DFT results

Sb2Se2Te, nanosheet, +1.5% in-plane biaxial strain by MACE-MPA-0 (machine-learned potential) (remark: without LO-TO splitting) => ω_max(Γ) 194 1/cm
Fe6Al2SnSi3 (#156) by PET-OMat-S (machine-learned potential) (remark: without LO-TO splitting) => ω_max(Γ) 438 1/cm